cubic ordered In₀.₇₅Al₀.₂₅As (space group P-43m), Ta on the Al site, an ordered alloy | r2SCAN+rVV10 | nearest-neighbour Ta–As distance, charge state +1 2.52 Å | Ta off-site displacement, q = +1 0.01 Å | nearest-neighbour Ta–As distance, charge state 0 2.54 Å | Ta off-site displacement, q = 0 0.00 Å